Within HSE06, the Y_Al-Hf_Al complex in sapphire (aluminum(III) oxide) (charge 0, spin 1/2, about C3 symmetry, nucleus: O with 3 Al at 1.84 to 1.98 Å and 1 Hf at 2.04 Å, 2.04 Å from the atom with the most spin, mean of 3 alike) (remark: the sign means little, as η is near 1) is found to have a nuclear quadrupole coupling constant of ¹⁷O of 2.52 MHz and a quadrupole asymmetry parameter of 0.90. InGaZnO4 (space group R3m) doped with 1.4×10²¹ cm⁻³ B on 11.1% of the In sites (crystal with Ga and Zn in separate layers, periodic array of neutral dopants, at the undoped r2SCAN lattice, site symmetry m, no spin-orbit coupling) was studied in r2SCAN (remark: not checked against measurements; another form is close in energy, and other methods may prefer it), where its M_rms·V_cell for dopant scattering of electrons (q = 0.73 Å⁻¹, states 1.51 eV from Ec) equals 82 eV Å³.